With HSE06, we obtain for a Si dangling bond back-bonded to two C and one O near the SiO2/3C-SiC(001) interface (0.8 Å into the 3C-SiC from interface 1) (remark: one site in one model; this method failed its lab check) a transition level above valence band of 3C-SiC (+1/0) of 1.74 eV.